MgCrO3 (Pm-3m, No. 221) by CHGNet 0.3.0 (machine-learned potential) → lowest Γ-point phonon frequency excluding acoustic modes (imaginary reported as negative) -245.5 cm-1